Relaxed structures from a DFT study of interstitial O near the interface of amorphous Al2O3 on amorphous In3GaZn2O8

They can include metastable forms and reference structures, such as a clean host or a free molecule. Learned potentials proposed many of the starting structures, and made any amorphous part.

A periodic cell (Al52Ga10In30O159Zn20, charge -2), relaxed in r2SCAN:
271
Lattice="11 0 0 0 11 0 0 0 26.1985" pbc="T T T"
O 7.544 9.459 0.225
O 0.327 10.059 0.197
In 8.19 3.53 0.386
In 2.53 3.685 0.647
O 5.468 7.153 0.578
Zn 3.595 0.274 0.775
Zn 7.019 0.252 0.81
O 9.232 5.193 0.88
O 5.95 3.171 1.102
Ga 5.664 5.252 1.051
In 9.393 9.082 1.092
In 3.419 7.426 1.154
O 1.277 7.721 1.154
O 3.793 5.191 1.426
In 0.095 5.978 1.434
O 9.111 2.19 1.641
Zn 10.993 2.293 1.645
O 3.24 9.626 1.774
O 3.227 1.965 1.882
Zn 1.292 9.702 2.004
O 0.985 3.894 2.222
O 5.856 0.079 2.347
O 9.485 7.443 2.377
O 0.813 0.694 2.6
Zn 8.428 5.735 2.6
O 8.837 10.482 2.575
In 5.31 2.049 2.726
O 6.52 5.678 2.68
O 3.903 7.178 3.228
Ga 2.303 1.501 3.493
Zn 8.782 2.695 3.477
Zn 4.013 5.11 3.496
O 0.589 6.43 3.598
In 4.205 9.425 3.646
Ga 10.267 10.988 3.629
O 0.216 9.354 3.698
O 7.107 1.92 3.943
O 9.336 4.494 3.851
O 4.75 3.48 4.031
Ga 10.2 7.638 4.13
O 6.118 8.922 4.155
In 7.21 10.711 4.17
O 3.563 0.375 4.274
In 0.612 4.31 4.265
Zn 2.294 7.051 4.421
In 6.351 6.889 4.532
O 9.979 1.518 4.554
O 1.661 2.501 4.866
O 2.607 5.216 4.965
O 8.496 7.155 4.961
O 2.93 8.699 5.261
Zn 1.145 9.385 5.495
O 8.87 10.202 5.535
In 6.169 2.907 5.591
O 6.728 5.024 5.622
In 8.827 4.971 5.923
O 10.85 7.944 5.944
O 6.235 0.479 5.976
Zn 4.219 0.67 6.093
O 10.883 4.706 6.117
O 5.189 7.026 6.327
In 9.207 1.12 6.469
Zn 1.144 1.613 6.55
O 4.364 2.576 6.579
O 8.041 2.967 6.673
In 2.709 4.32 6.796
In 8.872 8.427 6.843
O 0.964 10.684 6.849
Zn 0.215 6.373 7.117
In 3.964 8.359 7.236
Zn 5.868 5.529 7.333
O 10.587 2.139 7.563
O 9.207 6.405 7.571
O 4.245 10.423 7.666
O 2.143 2.634 7.891
O 1.976 8.026 7.941
In 6.424 10.814 8.005
O 7.235 8.841 8.078
O 4.228 4.785 8.212
O 1.355 5.316 8.245
O 8.403 0.567 8.34
Ga 0.993 9.572 8.316
In 4.101 2.544 8.709
O 6.042 1.786 8.816
In 7.874 2.819 8.812
O 10.217 9.163 8.84
O 6.85 4.856 8.909
In 0.439 3.378 9.029
Zn 8.61 5.69 9.249
Zn 2.06 6.73 9.432
O 4.59 8.138 9.362
O 9.447 3.975 9.725
O 1.725 10.011 9.914
In 3.859 10.114 9.913
In 9.392 0.119 10.1
O 3.421 1.171 10.145
In 4.982 5.186 10.145
In 6.635 8.328 10.072
O 6.034 10.402 10.244
O 10.79 1.588 10.434
Ga 10.222 8.08 10.395
O 1.894 3.66 10.531
O 8.534 7.258 10.453
Zn 1.499 0.793 10.611
O 0.517 6.87 10.737
O 8.012 1.681 10.835
O 4.795 3.245 10.759
Zn 6.034 1.52 10.861
O 3.225 6.259 10.969
O 6.086 6.498 11.272
O 9.872 9.559 11.544
Ga 3.172 2.712 11.608
In 9.369 2.932 11.773
In 1.507 5.256 11.922
O 3.719 9.584 12.037
Zn 7.935 6.328 12.144
In 4.433 7.538 12.16
O 2.17 1.306 12.395
O 10.856 4.065 12.527
O 6.249 8.666 12.568
O 5.317 1.294 12.698
O 8.073 4.504 12.678
Zn 5.489 10.413 12.752
O 3.003 4.064 12.889
O 10.054 1.423 13.331
Ga 9.924 8.975 13.299
O 8.697 7.572 13.508
Ga 0.875 1.454 13.626
In 2.428 9.476 13.623
O 0.615 8.358 13.755
O 3.438 7.542 13.961
O 0.993 5.621 14.149
Ga 5.914 2.065 14.213
Al 10.981 4.214 14.25
O 5.727 3.914 14.288
Al 7.555 4.191 14.321
Zn 3.913 4.551 14.372
O 7.718 2.404 14.549
In 7.099 8.52 14.503
O 1.284 10.932 14.592
O 6.337 10.454 14.664
O 0.951 2.862 14.801
O 9.407 9.924 14.826
Al 0.768 7.094 14.983
In 9.192 1.075 15.224
O 9.512 4.449 15.252
O 7.315 5.681 15.394
O 3.079 9.396 15.704
Al 3.658 7.654 15.808
O 5.258 1.579 15.942
O 4.056 5.785 15.901
O 10.231 7.256 15.894
O 5.632 7.685 15.905
Al 8.963 6.017 16.038
Al 6.159 0.069 16.279
O 3.013 3.539 16.328
O 1.952 6.937 16.251
Al 9.762 8.964 16.304
Al 1.826 10.52 16.26
Al 5.775 5.857 16.387
Al 1.26 2.646 16.561
O 8.088 8.418 16.607
Al 2.378 5.215 16.68
O 7.846 0.378 16.792
O 10.415 2.047 16.75
O 2.093 1.13 16.878
O 0.284 9.728 16.939
Al 4.54 2.873 16.961
O 0.657 4.349 17.042
O 5.72 4.196 17.24
Al 9.778 3.636 17.293
O 5.501 9.855 17.38
Al 6.535 8.285 17.465
O 8.883 5.218 17.628
O 8.036 2.91 17.778
O 3.88 7.76 17.865
O 6.594 6.432 17.961
Al 7.25 4.463 18.121
O 2.591 10.255 18.226
Al 7.913 1.256 18.319
Al 4.092 9.414 18.334
O 2.542 5.329 18.444
O 4.203 2.04 18.459
Al 2.54 1.138 18.709
Al 0.828 9.642 18.672
O 1.434 2.598 18.759
Al 2.7 6.991 18.93
Al 1.079 4.405 19.047
O 10.198 3.528 19.134
O 6.465 0.641 19.151
O 1.313 8.024 19.161
O 6.81 8.581 19.228
O 10.136 9.127 19.273
O 9.307 0.917 19.361
O 0.026 5.798 19.433
O 0.776 0.242 19.534
Al 10.868 1.885 19.479
Al 7.181 6.849 19.684
O 7.462 4.763 19.871
Al 9.411 5.07 19.891
Al 10.637 7.473 19.903
Al 5.065 1.577 19.966
O 8.893 6.845 20.026
O 4.509 9.394 20.132
Al 6.354 10.03 20.271
Al 9.449 10.389 20.256
O 3.322 0.92 20.404
O 3.394 6.821 20.547
O 1.795 4.339 20.884
O 5.895 6.429 20.857
O 5.892 2.864 20.962
O 7.941 10.24 21.062
O 0.407 1.939 21.235
Al 6.107 4.669 21.304
Al 4.787 7.796 21.306
O 5.542 0.396 21.365
Al 0.925 0.229 21.45
O 2.042 9.85 21.522
Al 3.76 10.515 21.468
O 9.806 4.665 21.588
Al 2.901 5.523 21.623
O 0.109 7.469 21.62
O 10.383 10.438 21.728
O 6.132 8.812 21.958
Al 1.321 3.127 22.075
O 4.32 4.595 22.175
Al 6.481 1.698 22.302
Al 1.664 8.185 22.383
Al 0.06 5.782 22.501
O 3.578 8.3 22.591
Al 7.512 9.599 22.648
O 8.142 2.309 22.67
O 7.144 4.877 22.816
O 1.839 6.322 22.787
O 2.718 2.443 22.988
Al 8.795 4.138 22.954
O 0.578 4.064 23.327
O 3.946 10.938 23.272
O 0.991 0.455 23.405
Al 10.405 10.006 23.419
O 6.968 0.092 23.541
Al 4.101 3.428 23.495
O 8.933 8.91 23.453
O 5.545 2.414 23.663
O 9.736 5.902 23.724
Al 2.622 0.887 23.871
O 0.715 8.836 23.851
O 4.939 6.432 24.024
Al 6.487 5.771 24.224
Al 4.077 7.895 24.225
Al 8.548 1.558 24.251
Al 5.366 10.792 24.341
Al 9.173 7.387 24.412
O 9.803 0.332 24.549
O 9.31 3.359 24.576
O 7.477 7.129 24.832
O 5.322 9.092 24.811
Al 0.036 3.838 24.977
O 3.953 3.382 25.275
Al 0.508 0.588 25.356
O 2.756 8.025 25.358
O 2.325 0.591 25.541
O 7.418 1.782 25.611
Al 5.629 2.562 25.566
O 6.526 4.621 25.559
Al 0.968 8.407 25.626
O 5.131 0.76 25.801
O 10.21 7.784 25.763
Al 6.478 8.216 25.841
O 0.425 2.309 25.858
O 1.003 4.941 25.953

A periodic cell (Al52Ga10In30O159Zn20), relaxed in r2SCAN:
271
Lattice="11 0 0 0 11 0 0 0 26.1985" pbc="T T T"
O 7.604 9.464 0.194
O 0.352 10.056 0.211
In 8.254 3.518 0.44
O 5.586 7.193 0.624
Zn 7.002 0.22 0.723
In 2.589 3.758 0.651
Zn 3.597 0.332 0.755
Ga 5.781 5.314 0.999
O 6.033 3.184 1.098
In 3.493 7.471 1.126
In 9.435 9.089 1.078
O 9.207 5.162 1.155
O 1.326 7.72 1.16
O 3.911 5.234 1.371
In 0.099 6.016 1.441
Zn 0.087 2.424 1.638
O 3.273 9.69 1.736
O 9.215 2.252 1.758
O 3.308 2.022 1.879
Zn 1.349 9.709 1.98
O 5.915 0.02 2.339
O 1.062 3.998 2.264
O 9.479 7.487 2.42
O 8.895 10.511 2.549
O 0.889 0.814 2.586
In 5.448 2.002 2.667
O 6.498 5.591 2.769
Zn 8.463 5.744 2.868
O 3.994 7.32 3.166
Zn 4.313 5.006 3.327
Ga 10.359 0.094 3.498
Ga 2.391 1.601 3.489
Zn 8.933 2.705 3.593
O 0.613 6.52 3.643
In 4.203 9.437 3.62
O 0.266 9.44 3.655
O 7.239 1.879 3.968
O 4.751 3.278 4.043
Ga 10.218 7.728 4.127
In 7.241 10.636 4.068
O 9.528 4.468 4.18
O 3.499 0.343 4.305
In 0.743 4.484 4.334
O 6.079 8.932 4.286
Zn 2.433 6.991 4.36
O 2.937 5.161 4.62
In 6.305 6.885 4.583
O 10.064 1.425 4.694
O 1.706 2.595 4.894
O 8.48 7.063 4.943
O 2.878 8.674 5.272
Zn 1.142 9.487 5.44
O 8.721 10.083 5.531
In 6.135 2.832 5.565
O 6.732 4.966 5.658
O 10.749 8.131 5.92
O 6.282 0.503 6.002
Zn 4.224 0.573 6.082
In 8.817 4.819 6.146
O 1.055 5.21 6.317
O 5.101 6.939 6.33
In 8.836 0.992 6.357
Zn 1.007 1.604 6.448
In 2.847 4.095 6.423
O 4.313 2.482 6.596
O 7.871 2.87 6.756
In 8.774 8.332 6.78
O 0.978 10.714 6.895
O 10.473 3.574 7.044
Zn 0.369 6.702 7.145
In 3.839 8.285 7.168
Zn 5.764 5.434 7.319
O 10.308 2.115 7.439
O 9.378 6.314 7.583
O 4.221 10.337 7.638
O 1.963 2.667 7.833
O 1.764 7.899 7.939
O 7.127 8.707 7.986
In 6.366 10.734 8.009
O 4.066 4.727 8.155
Ga 0.87 9.559 8.294
O 8.319 0.528 8.36
In 3.925 2.519 8.7
O 10.123 9.156 8.838
O 5.881 1.689 8.911
In 7.711 2.745 8.871
O 6.786 4.818 8.895
In 0.325 3.129 9.137
Zn 8.606 5.576 9.24
O 4.348 8.054 9.279
O 9.364 3.828 9.769
Zn 2.241 7.543 9.859
In 6.531 8.151 9.923
O 1.768 9.702 9.912
In 3.919 10.116 9.91
O 3.272 1.09 10.075
In 4.774 5.203 10.092
In 9.227 0.043 10.156
O 10.827 1.325 10.216
O 6.06 10.201 10.19
O 1.828 3.777 10.416
O 8.478 7.172 10.394
Ga 10.123 8.049 10.369
O 0.493 6.897 10.632
Zn 1.466 0.504 10.667
O 4.618 3.249 10.729
Zn 5.902 1.601 10.915
O 7.918 1.633 10.878
O 3.17 6.34 11.084
O 5.993 6.483 11.172
O 9.807 9.512 11.539
Ga 2.991 2.768 11.584
In 9.17 2.941 11.881
In 1.405 5.32 11.875
O 3.728 9.54 12.034
Zn 7.854 6.382 12.147
O 2.055 1.329 12.327
In 4.476 7.481 12.319
O 10.812 3.982 12.434
O 7.927 4.532 12.621
O 5.285 1.227 12.698
O 6.243 8.57 12.678
Zn 5.512 10.345 12.808
O 2.895 4.101 12.863
O 9.989 1.378 13.284
Ga 9.901 8.963 13.311
O 8.691 7.551 13.503
Ga 0.803 1.445 13.617
In 2.435 9.473 13.649
O 0.607 8.381 13.729
O 0.869 5.666 14.019
O 3.374 7.53 14.015
Ga 5.875 2.047 14.206
Al 10.927 4.218 14.161
O 5.663 3.892 14.264
Al 7.502 4.213 14.302
Zn 3.831 4.485 14.389
O 7.69 2.407 14.455
In 7.122 8.505 14.585
O 1.294 10.955 14.582
O 0.908 2.885 14.746
O 6.342 10.457 14.676
O 9.389 9.918 14.832
Al 0.734 7.096 14.949
O 9.422 4.485 15.062
In 9.128 1.07 15.213
O 7.26 5.706 15.362
O 3.053 9.397 15.719
O 5.234 1.574 15.933
O 4.029 5.777 15.909
O 10.194 7.258 15.864
Al 3.621 7.645 15.856
O 5.602 7.689 15.938
Al 8.95 5.983 15.962
O 1.902 6.897 16.222
Al 6.133 0.067 16.295
O 2.993 3.534 16.285
Al 9.752 8.961 16.323
Al 1.81 10.534 16.272
Al 5.747 5.862 16.398
Al 1.214 2.65 16.508
O 8.065 8.455 16.627
O 10.375 2.063 16.693
Al 2.356 5.204 16.693
O 7.819 0.395 16.792
O 2.051 1.152 16.879
O 0.274 9.73 16.939
Al 4.525 2.876 16.956
O 0.629 4.331 17.029
O 5.716 4.191 17.226
Al 9.761 3.598 17.372
O 5.481 9.853 17.395
O 8.871 5.183 17.544
Al 6.518 8.283 17.49
O 8.023 2.899 17.808
O 3.837 7.764 17.862
O 6.594 6.423 17.968
Al 7.246 4.469 18.113
O 2.577 10.272 18.219
Al 7.901 1.245 18.338
Al 4.071 9.417 18.347
O 2.53 5.319 18.447
O 4.191 2.049 18.458
Al 2.528 1.152 18.713
Al 0.82 9.639 18.675
O 1.415 2.598 18.796
Al 2.688 6.979 18.949
Al 1.084 4.395 19.077
O 6.452 0.632 19.156
O 10.181 3.517 19.17
O 1.309 8.021 19.163
O 6.805 8.572 19.243
O 10.131 9.118 19.27
O 9.31 0.911 19.361
O 0.019 5.783 19.437
Al 10.867 1.878 19.528
O 0.771 0.233 19.55
Al 7.19 6.842 19.692
O 7.479 4.768 19.866
Al 9.413 5.065 19.941
Al 10.642 7.465 19.909
Al 5.061 1.58 19.97
O 8.9 6.838 20.038
O 4.509 9.392 20.137
Al 6.357 10.029 20.283
Al 9.458 10.382 20.26
O 3.323 0.919 20.406
O 3.405 6.814 20.549
O 1.813 4.342 20.897
O 5.906 6.425 20.867
O 5.907 2.863 20.965
O 7.949 10.248 21.064
O 0.419 1.93 21.266
Al 6.121 4.666 21.309
Al 4.803 7.8 21.297
O 5.546 0.401 21.376
Al 0.939 0.215 21.453
O 2.059 9.842 21.536
Al 3.772 10.517 21.474
O 9.829 4.658 21.617
Al 2.923 5.523 21.64
O 0.131 7.455 21.623
O 10.395 10.429 21.731
O 6.147 8.817 21.963
Al 1.352 3.12 22.082
O 4.344 4.601 22.196
Al 6.509 1.699 22.302
Al 1.682 8.176 22.39
Al 0.091 5.775 22.514
O 3.602 8.285 22.591
O 8.17 2.318 22.69
Al 7.536 9.599 22.652
O 7.168 4.878 22.813
O 1.863 6.321 22.806
O 2.746 2.437 22.998
Al 8.815 4.138 22.979
O 0.615 4.059 23.333
O 3.957 10.931 23.282
O 0.998 0.435 23.415
Al 10.438 10.019 23.427
O 6.996 0.1 23.547
Al 4.128 3.423 23.505
O 8.964 8.922 23.462
O 5.58 2.415 23.674
O 9.775 5.896 23.746
Al 2.628 0.878 23.866
O 0.728 8.821 23.864
O 4.97 6.431 24.092
Al 6.53 5.778 24.215
Al 4.112 7.903 24.219
Al 8.574 1.554 24.26
Al 5.386 10.801 24.331
Al 9.223 7.398 24.402
O 9.826 0.333 24.57
O 9.332 3.378 24.613
O 7.525 7.134 24.809
O 5.356 9.102 24.811
Al 0.071 3.833 24.97
O 4.002 3.395 25.288
Al 0.521 0.596 25.373
O 2.796 8.04 25.361
O 2.335 0.612 25.539
O 7.474 1.784 25.643
Al 5.681 2.58 25.564
O 6.613 4.638 25.562
Al 1.003 8.396 25.63
O 5.179 0.768 25.81
O 10.246 7.748 25.791
Al 6.537 8.227 25.808
O 0.439 2.318 25.866
O 0.996 4.949 25.971

A periodic cell (Al52Ga10In30O159Zn20, charge -1, net moment 1 μB), relaxed in r2SCAN:
271
Lattice="11 0 0 0 11 0 0 0 26.1985" pbc="T T T"
O 7.533 9.446 0.236
O 0.328 10.047 0.213
In 8.202 3.524 0.37
In 2.526 3.673 0.646
O 5.471 7.142 0.606
Zn 6.981 0.239 0.778
Zn 3.593 0.255 0.772
O 9.225 5.188 0.904
O 5.943 3.169 1.107
Ga 5.661 5.236 1.056
In 9.389 9.085 1.085
In 3.42 7.413 1.168
O 1.276 7.705 1.181
O 3.785 5.18 1.438
In 0.09 5.965 1.444
O 9.123 2.197 1.642
Zn 0.005 2.276 1.643
O 3.236 9.614 1.789
O 3.227 1.951 1.882
Zn 1.286 9.688 2.015
O 0.987 3.879 2.247
O 5.858 0.077 2.351
O 9.477 7.448 2.382
O 0.818 0.68 2.621
Zn 8.412 5.747 2.6
O 8.84 10.479 2.577
In 5.306 2.048 2.719
O 6.509 5.657 2.697
O 3.896 7.159 3.261
Ga 2.313 1.498 3.491
Zn 8.774 2.712 3.455
Zn 3.969 5.087 3.492
O 0.558 6.401 3.64
Ga 10.264 10.981 3.634
O 0.21 9.344 3.725
In 4.178 9.421 3.661
O 7.106 1.935 3.943
O 9.331 4.507 3.876
O 4.702 3.456 4.04
Ga 10.181 7.64 4.127
In 7.199 10.703 4.128
O 6.088 8.93 4.189
O 3.575 0.38 4.29
In 0.583 4.281 4.285
Zn 2.274 7.046 4.439
O 9.986 1.533 4.543
In 6.298 6.888 4.515
O 1.677 2.494 4.877
O 2.558 5.201 4.981
O 8.47 7.15 4.965
O 2.894 8.709 5.272
Zn 1.111 9.382 5.535
O 8.871 10.194 5.498
In 6.142 2.919 5.577
O 6.673 5.029 5.618
In 8.764 4.992 5.911
O 6.291 0.51 5.987
O 10.842 7.901 5.957
Zn 4.257 0.664 6.092
O 10.811 4.527 6.198
O 5.171 7.032 6.336
In 9.099 1.141 6.381
Zn 1.189 1.584 6.528
O 4.349 2.573 6.597
O 8.008 2.993 6.667
In 2.757 4.264 6.779
In 8.865 8.423 6.828
O 0.851 10.712 6.876
Zn 0.189 6.323 7.112
In 3.962 8.38 7.236
Zn 5.851 5.544 7.346
O 10.567 2.394 7.355
O 9.202 6.388 7.556
O 4.265 10.439 7.657
O 2.116 2.599 7.912
O 1.972 8.053 7.936
In 6.455 10.832 8.015
O 7.271 8.873 8.089
O 4.23 4.764 8.228
O 1.386 5.321 8.2
O 8.479 0.643 8.303
Ga 0.984 9.581 8.341
In 4.106 2.542 8.735
O 6.058 1.792 8.816
In 7.861 2.849 8.813
O 6.854 4.871 8.909
O 10.212 9.172 8.851
In 0.486 3.456 9.07
Zn 8.612 5.703 9.256
Zn 2.076 6.746 9.413
O 4.608 8.157 9.35
O 9.465 3.982 9.7
O 1.745 10.017 9.92
In 3.881 10.114 9.923
In 9.403 0.109 10.094
In 6.647 8.343 10.086
O 3.46 1.166 10.158
O 10.84 1.587 10.203
In 4.984 5.189 10.162
O 6.068 10.42 10.221
O 8.543 7.268 10.445
Ga 10.231 8.082 10.401
O 1.975 3.698 10.518
Zn 1.53 0.817 10.582
O 0.519 6.854 10.697
O 8.041 1.669 10.816
O 4.827 3.245 10.769
Zn 6.05 1.502 10.871
O 3.239 6.29 10.957
O 6.092 6.513 11.267
O 9.889 9.572 11.537
Ga 3.211 2.725 11.637
In 9.34 2.956 11.771
In 1.541 5.283 11.923
O 3.731 9.599 12.046
Zn 7.937 6.351 12.144
In 4.45 7.551 12.173
O 2.153 1.337 12.365
O 10.899 4.024 12.458
O 8.06 4.511 12.625
O 6.263 8.687 12.555
O 5.314 1.31 12.7
Zn 5.48 10.425 12.802
O 3.031 4.088 12.897
O 10.055 1.416 13.277
Ga 9.927 9 13.299
O 8.702 7.595 13.491
Ga 0.871 1.464 13.612
In 2.43 9.479 13.627
O 0.617 8.375 13.74
O 3.444 7.539 13.96
O 0.957 5.649 14.078
Ga 5.92 2.099 14.209
Al 10.974 4.224 14.185
O 5.753 3.943 14.272
Al 7.595 4.217 14.299
Zn 3.941 4.582 14.379
O 7.732 2.417 14.507
In 7.1 8.514 14.511
O 1.295 10.952 14.585
O 6.329 10.448 14.667
O 0.94 2.885 14.773
O 9.416 9.945 14.822
Al 0.756 7.099 14.962
O 9.476 4.494 15.108
In 9.184 1.084 15.2
O 7.312 5.72 15.363
O 3.064 9.394 15.702
Al 3.653 7.654 15.816
O 5.26 1.594 15.928
O 4.062 5.791 15.916
O 10.221 7.268 15.876
O 5.628 7.697 15.91
Al 8.976 6.004 15.995
O 1.941 6.916 16.223
Al 6.151 0.077 16.278
O 3.008 3.544 16.32
Al 9.759 8.976 16.303
Al 1.821 10.53 16.263
Al 5.788 5.868 16.383
Al 1.247 2.656 16.53
O 8.08 8.46 16.601
O 10.402 2.061 16.714
Al 2.378 5.213 16.69
O 7.838 0.396 16.78
O 2.075 1.145 16.877
O 0.282 9.735 16.939
Al 4.541 2.883 16.956
O 0.642 4.341 17.045
O 5.734 4.199 17.225
Al 9.78 3.606 17.36
O 5.492 9.865 17.382
Al 6.538 8.299 17.467
O 8.887 5.191 17.572
O 8.039 2.901 17.806
O 3.864 7.766 17.862
O 6.61 6.437 17.956
Al 7.258 4.464 18.115
O 2.586 10.266 18.22
Al 7.913 1.243 18.325
Al 4.086 9.419 18.338
O 2.536 5.33 18.449
O 4.206 2.047 18.452
Al 2.541 1.148 18.707
Al 0.825 9.641 18.674
O 1.425 2.595 18.787
Al 2.7 6.991 18.94
Al 1.084 4.399 19.067
O 6.465 0.634 19.155
O 10.192 3.517 19.168
O 1.313 8.023 19.162
O 6.809 8.582 19.23
O 10.135 9.12 19.274
O 9.312 0.907 19.363
O 0.02 5.787 19.442
Al 10.873 1.874 19.516
O 0.774 0.231 19.555
Al 7.184 6.85 19.683
O 7.472 4.768 19.867
Al 9.411 5.067 19.931
Al 10.641 7.467 19.909
Al 5.067 1.579 19.961
O 8.896 6.841 20.033
O 4.508 9.393 20.137
Al 6.355 10.029 20.276
Al 9.452 10.379 20.262
O 3.332 0.921 20.396
O 3.394 6.817 20.554
O 1.798 4.336 20.896
O 5.898 6.429 20.858
O 5.894 2.868 20.958
O 7.943 10.233 21.067
O 0.406 1.927 21.263
Al 6.108 4.671 21.306
Al 4.787 7.796 21.31
O 5.546 0.4 21.371
Al 0.922 0.215 21.468
O 2.052 9.848 21.538
Al 3.765 10.522 21.467
O 9.81 4.656 21.614
Al 2.903 5.522 21.635
O 0.116 7.459 21.627
O 10.382 10.421 21.74
O 6.128 8.813 21.968
Al 1.329 3.12 22.087
O 4.324 4.595 22.185
Al 6.478 1.705 22.297
Al 1.669 8.177 22.393
Al 0.067 5.776 22.522
O 3.579 8.28 22.604
O 8.14 2.3 22.677
Al 7.516 9.588 22.652
O 7.146 4.87 22.82
O 1.843 6.315 22.804
O 2.725 2.429 22.993
Al 8.793 4.12 22.969
O 0.592 4.057 23.341
O 3.952 10.929 23.275
O 0.99 0.442 23.422
Al 10.402 9.985 23.429
Al 4.101 3.423 23.5
O 8.931 8.891 23.462
O 6.983 0.083 23.558
O 5.546 2.409 23.667
O 9.745 5.889 23.748
Al 2.626 0.873 23.876
O 0.717 8.823 23.866
O 4.936 6.416 24.059
Al 8.527 1.515 24.248
Al 6.489 5.758 24.23
Al 4.071 7.88 24.238
Al 5.37 10.777 24.34
Al 9.173 7.373 24.426
O 9.8 0.31 24.561
O 9.314 3.342 24.586
O 7.477 7.113 24.848
O 5.316 9.08 24.824
Al 0.038 3.822 24.981
O 3.953 3.373 25.282
Al 0.51 0.573 25.354
O 2.754 8.011 25.38
O 2.328 0.572 25.546
O 7.415 1.775 25.618
Al 5.63 2.56 25.567
O 6.53 4.606 25.564
Al 0.968 8.393 25.639
O 5.135 0.747 25.806
O 10.212 7.772 25.779
Al 6.472 8.198 25.848
O 0.437 2.295 25.865
O 0.995 4.926 25.972
